{"compound": "Ta3Zr3Sb2", "space_group": "Pmm2", "method": "r2SCAN", "density of states within about 0.2 eV of the Fermi energy [states/eV per atom]": 1.063}